1. PdHg(110) on top of AcH2(111): r2SCAN+rVV10 work of separation 1.95 J m⁻², smallest cross-interface atomic separation 2.96 angstrom, work function of the film minus that of the substrate 2.31 eV
2. Pt(001) on SiO2(110) (rutile structure): r2SCAN+rVV10 (remark: this method failed a lab check: a work of adhesion's change between two substrates) work of separation 1.18 J m⁻², work of adhesion Wad (at most 2γ_metal) 1.18 J m⁻², contact angle 122 deg
3. InGaP2(100) [zincblende (110)] on top of CaIn2P2(10-10): r2SCAN+rVV10 work of separation 0.82 J m⁻², smallest cross-interface atomic separation 2.53 angstrom, interface dipole potential step ΔV 0.81 eV
4. NiAl(110) on NbSi2(0001) (C40 type): r2SCAN+rVV10 work of separation 3.62 J m⁻², work of adhesion Wad (at most 2γ_metal) 3.62 J m⁻², contact angle 36 deg, interlayer distance at the interface 2.09 angstrom
5. Pca21 HfO2(100) on P-1 HfZrO4(001) [baddeleyite (001)]: r2SCAN+rVV10 work of separation 3.62 J m⁻², smallest cross-interface atomic separation 2.12 angstrom, interface dipole potential step ΔV 0.37 eV
6. P21/m Pt6Si5(001) on Pnma MoO3(100): r2SCAN+rVV10 (remark: this method failed a lab check: work of separation) work of separation 1.22 J m⁻²
7. ZrSi2(010) on top of BaSnO3(100): r2SCAN+rVV10 (remark: this method failed a lab check: work of separation) work of separation 2.68 J m⁻²
8. NdBO3(011) on top of hexagonal MoS2(0001): r2SCAN+rVV10 work of separation 0.46 J m⁻², smallest cross-interface atomic separation 3.16 angstrom, interface dipole potential step ΔV -0.26 eV
9. BAs(110) on top of SrZrN2(10-14): r2SCAN+rVV10 work of separation 0.58 J m⁻², smallest cross-interface atomic separation 3.06 angstrom, interface dipole potential step ΔV 1.41 eV
10. Ta3B2(110) on top of NbIr3(110): r2SCAN+rVV10 work of separation 5.69 J m⁻², smallest cross-interface atomic separation 2.42 angstrom, work function of the film minus that of the substrate 0.27 eV
11. Im-3m Nb(110) on P63mc CdSe(10-10): r2SCAN+rVV10 (remark: this method failed a lab check: work of separation) work of separation 1.93 J m⁻²
12. Nb2Se(100) on top of YPt2(110): r2SCAN+rVV10 work of separation 2.28 J m⁻², smallest cross-interface atomic separation 2.47 angstrom, work function of the film minus that of the substrate -0.38 eV
13. YOF(0001) on top of YNbO4(22-1): r2SCAN+rVV10 work of separation 1.85 J m⁻², smallest cross-interface atomic separation 2.26 angstrom, interface dipole potential step ΔV -0.35 eV
14. TiC(100) on top of MoP2(010): r2SCAN+rVV10 work of separation 1.67 J m⁻², smallest cross-interface atomic separation 1.77 angstrom, work function of the film minus that of the substrate -0.35 eV
15. MnS(100) on top of NbRuSb(110): r2SCAN+rVV10 work of separation 1.43 J m⁻², smallest cross-interface atomic separation 2.51 angstrom, interface dipole potential step ΔV -0.24 eV
16. Sn(100) on AlF3(11−20) (rhombohedral trifluoride type): r2SCAN+rVV10 (remark: this method failed a lab check: a work of adhesion's change between two substrates) work of separation 0.29 J m⁻², work of adhesion Wad (at most 2γ_metal) 0.29 J m⁻², contact angle 121 deg
17. OsAl2(001) on top of cubic La2O3(110): r2SCAN+rVV10 work of separation 1.47 J m⁻², smallest cross-interface atomic separation 1.79 angstrom, interface dipole potential step ΔV 2.37 eV
18. Tl(0001) on Al2O3(01−12) (corundum structure): r2SCAN+rVV10 (remark: this method failed a lab check: a work of adhesion's change between two substrates) work of separation 0.52 J m⁻², work of adhesion Wad (at most 2γ_metal) 0.52 J m⁻², contact angle 84 deg
19. In6WO12(0001) on top of Mg2Sn(111): r2SCAN+rVV10 work of separation 1.00 J m⁻², smallest cross-interface atomic separation 1.96 angstrom, interface dipole potential step ΔV 0.69 eV
20. P-3m1 CaZn2P2(0001) on F-43m GaP(111)B: r2SCAN+rVV10 work of separation 1.30 J m⁻², smallest cross-interface atomic separation 2.25 angstrom, interface dipole potential step ΔV 0.08 eV
21. Co(0001) on PbO(001) (litharge type): r2SCAN+rVV10 (remark: this method failed a lab check: a work of adhesion's change between two substrates) work of separation 0.90 J m⁻², work of adhesion Wad (at most 2γ_metal) 0.90 J m⁻², contact angle 130 deg
22. P-6m2 WN(10-10) on Fm-3m HoAs(100): r2SCAN+rVV10 work of separation 0.98 J m⁻², smallest cross-interface atomic separation 2.63 angstrom, work function of the film minus that of the substrate 1.01 eV
23. MgIn2S4(100) on top of HgF2(100): r2SCAN+rVV10 work of separation 1.96 J m⁻², smallest cross-interface atomic separation 1.88 angstrom, interface dipole potential step ΔV -0.15 eV
24. Rh(001) on Ru-terminated RuSi(111) (caesium chloride type): r2SCAN+rVV10 (remark: this method failed its lab check) work of separation 4.15 J m⁻², work of adhesion Wad (at most 2γ_metal) 4.15 J m⁻², contact angle 70 deg